Simulation summary

Within DFT-r2SCAN, Al segregant at the Σ3 (112)[1-10] STGB in bcc Mo (substituting on the most open Mo site, one solute atom per 0.73 nm²) (remark: this method missed its lab check) is found to have an impurity segregation energy with respect to the substitutional position in bulk Mo (negative = attractive) of 0.03 eV.